Calculated properties

According to MEAM (force field), the (001) surface plane of Cu2 Ni1 (space group I4/mmm) (15.8 Å thick) has a surface energy σ of 1.4 J m-2.

According to PBE, the (10-10) surface plane of Hf1 Si1 (space group P63/mmc) (6.5 Å thick) has a surface energy σ of 1.4 J m-2.

At the PET-OMat-S (machine-learned potential) level, the (100) surface of In3AsSb2 (space group I-4m2) (6.8 Å film) shows a surface energy σ of 0.4 J m-2.

At the PBEsol level, the (110) surface plane of Al1 Ga1 Sc1 Ta1 (space group Pmm2) (9.4 Å thick) shows a surface energy σ of 1.6 J m-2.